Calculated properties

crystal; space group; theory; bulk modulus by the RPA [GPa]
tetragonal TiW₇ intermetallic; P4/mmm, #123; the RPA on the bulk modulus (on r2SCAN's orbitals); 288.5